Simulation summary

Crystal & Symmetry & System & Functional & Remark & Result \\
\hline
clean Ge(100)-p(2×2) buckled-dimer surface after addition of 3.1 O atoms per nm² & - & recoil ejection of Ge from the surface, kick along the outward normal to the Ge atom, which has 1 Ge-Ge and 3 Ge-O bonds to the surface and is outermost, 1.28 nm² cell at 0 K, one trajectory after a recoil of 4.322 eV, the departing fragment being the kicked atoms with any ligands that hung on them, less any that have broken away & r2SCAN molecular dynamics & may be off, as the trajectory didn't conserve energy well & force pulling the departing fragment back (at 235.39 fs) 1.10 eV/Å \\
A-type La2O3 & - & defect pair of a Si dopant on a La site and a native O interstitial, charge -1, at a 4-fold site of O, C1 but nearly Cs symmetry, local vibrational mode: the 5th highest of 5, mostly of atoms other than the defect's O and Si & r2SCAN & the structure may be metastable in r2SCAN; may lie within the host's longitudinal optical band & share of the mode's kinetic energy (on an O 2.56 Å from the defect's O) 0.52; share of the mode's kinetic energy (on a nearby O, the highest in share of 3 such) 0.09; share of the mode's kinetic energy (on a nearby O, the 2nd highest in share of 3 such) 0.08; share of the mode's kinetic energy (on a nearby O, the 3rd highest in share of 3 such) 0.08 \\
amorphous Ga2O3 (a-Ga2O3) & - & Ga atom (bonded to 5 O; 3.12 Å from the defect) at an O vacancy (charge 0; the missing O was bonded to 3 Ga; nearest metals Ga at 1.6 Å, Ga at 1.6 Å, Ga at 2.7 Å, Ga at 3.1 Å and Ga at 3.6 Å) & HSE06 on r2SCAN geometries & such values missed their lab check; a learned potential made the glass; the sign means little, as η is near 1 & quadrupole coupling C_Q of ⁷¹Ga 11.5 MHz \\
cubic WN & Pm-3m, no. 221 & In dopant on a N site, chemical potentials bounded by the elemental phases or spontaneous vacancy formation, competing compounds not considered & optB86b-vdW on r2SCAN geometries & not checked against measurements & solution energy (W-rich, In from bulk In) 4.61 eV; solution energy (N-rich, In from bulk In) 5.70 eV \\
zinc blende InP & F-43m, no. 216 & defect pair of a C dopant on a P site and a Cd dopant on an In site, charge -1, spin 1/2, about C3v symmetry, nucleus: P with 3 In at 2.53 to 2.55 Å and 1 Cd at 2.56 Å, 4.3 Å from the atom with the most spin, mean of 3 alike & DD-PBE0 on HSE06 geometries & - & net spin on the atom (in its Voronoi cell) 0.025 electrons \\
monoclinic ZrO2 & P2_1/c, no. 14 & defect pair of a Cl dopant on an O site and a Sr dopant on a Zr site, charge -2, spin 1/2, on the O site with 3 Zr at a mean 2.09 Å, about C1 symmetry, nucleus: Zr with 7 O at 2.06 to 2.30 Å, 3.09 Å from the atom with the most spin & r2SCAN on HSE06 geometries & hardly checked against measurements for such a metal; much of the isotropic part may be the PAW potential's error; the isotropic part is numerically unsure by about 3 MHz; the orbital term is left out, and may be large; the isotropic part lacks core polarization; in a test radical the isotropic part was over 25% off the all-electron value & isotropic ⁹¹Zr hyperfine coupling a 29.0 MHz \\
hydroxylated cubic bixbyite In2O3(111) (3.4 bridging OH/nm²) & - & N atom (in C6H18N3Sn; bonded to 2 C and Sn) of the adsorbed product of the step O-H* + Sn(NMe2)4 → O-Sn(NMe2)3* + HNMe2, adsorption density 0.56 nm⁻² & HSE06 ΔSCF on r2SCAN+rVV10 geometries & its lab check passed, but had no case like this; the product may have lower forms & core-level N 1s binding energy (from the vacuum level of the adsorbate-free surface, calibrated to one measured line) 402.96 eV \\
parallel-plate capacitor of wurtzite-type Al0.67Sc0.33N(0001) with both Mo(110) plates grounded & - & 8 cation planes thick, ordered alloy with zigzag chains of the rarer cation, bcc Mo strained to fit the film, abrupt single-domain model, polarized from bottom to top, with one N vacancy in the outermost layer at the top interface, one per 83 Å², neutral cell & r2SCAN+rVV10 & not checked against measurements & vacancy formation energy (relative to N2 at 0 K, uncorrected) 3.36 eV; number of electrons that the defect gives the bottom electrode's own atoms (Bader) 0.07; number of electrons that the defect gives the top electrode's own atoms (Bader) 0.12 \\
trigonal Ta2C & P-3m1, no. 164 & Zn in an interstitial position & PBEsol on r2SCAN geometries & not checked against measurements & solution energy (against bulk Zn) 4.48 eV \\
rock salt MgO & - & S dopant on an O site, charge +1, spin 1/2, about D2h symmetry, nucleus: Mg with 5 O at 1.94 to 2.14 Å and 1 S at 2.32 Å, 2.32 Å from the atom with the most spin, mean of 4 alike & r2SCAN on HSE06 geometries & - & quadrupole coupling eQVzz/h of ²⁵Mg -6.51 MHz; net spin on the atom (in its Voronoi cell) 0.009 electrons \\
F⁻-mediated splitting of TaO(OH)2-OTaO(OH)2 (Ta2O5 model cluster) at its Ta–O bond under aqueous conditions & - & 1 M etchant, 2 more waters treated explicitly, bond from the metal to the incoming group forms first & PBE0-D3(BJ)/SMD//B3LYP-D4 & this method missed its lab check; in ωB97M-V/SMD it lies below a neighboring minimum, so is no barrier from that side; includes the metal's uptake of water; the metal may hold too few waters; forms with a further bridge, which can be much lower, were left out & Gibbs energy of the second transition state relative to the separated reactants (Ta-O breaks, 25 °C) -39.8 kJ/mol \\
(111)-oriented bixbyite Y2O3 with a bare surface & - & surface O atom (bonded to 3 Y, and to C of the adsorbate; 0.3 Å below the adsorbate-free surface's top heavy atom) beside intact adsorbed HCOOH, adsorption density 0.52 nm⁻² & PBEsol ΔSCF on r2SCAN+rVV10 geometries & its lab check passed, but had no case like this; at best metastable, as a reacted form is lower & core-level O 1s binding energy (from the vacuum level of the adsorbate-free surface, calibrated to one measured line) 535.89 eV; core-level O 1s binding-energy shift (relative to the substrate's own line) 1.84 eV \\
zinc blende GaAs & - & defect pair of an O dopant on an As site and a S dopant on an As site, charge +1, spin 1/2, about Cs symmetry, nucleus: As with 4 Ga at 2.45 to 2.46 Å, 6.23 Å from the atom with the most spin, mean of 2 alike & PBEsol on HSE06 geometries & this charge is never the stable one; rough, as it's sensitive to the k-mesh & quadrupole coupling eQVzz/h of ⁷⁵As -8.74 MHz \\
wurtzite GaN & P63mc & Cd on Ga's site next to interstitial F, charge -1, spin 1/2, about C1 symmetry, nucleus: Cd with 4 N at 2.15 to 2.52 Å and 1 F at 2.37 Å, part of the defect, 2.52 Å from the atom with the most spin & r2SCAN on HSE06 geometries & - & net spin on the atom (in its Voronoi cell) 0.023 electrons \\
3C-SiC (space group F-43m) doped with 3.0×10²¹ cm⁻³ Cd occupying 6.25% of the Si sites & - & neutral dopants in a periodic supercell, lattice constants fixed at the undoped r2SCAN values, -43m site symmetry & r2SCAN & not checked against measurements & mean nearest-neighbor distance of Cd 2.154 Å; displacement of Cd from the lattice site 0.00 Å; magnetic moment per dopant 2 μB; mean nearest-neighbor distance of the replaced atom in the undoped host 1.887 Å \\
tetragonal SrTiO3 & - & Sc dopant on a Ti site, charge -1, atom: O with 1 Ti at 1.88 Å, 1 Sc at 2.04 Å and 4 Sr at 2.66 to 2.88 Å, 2.0 Å from the defect & PBEsol ΔSCF on r2SCAN geometries & such values missed their lab check & core-level O 1s binding-energy shift (relative to the same site in the perfect crystal) -0.08 eV; core-level O 1s binding-energy shift (relative to the mean over O's sites in the perfect crystal) -0.07 eV \\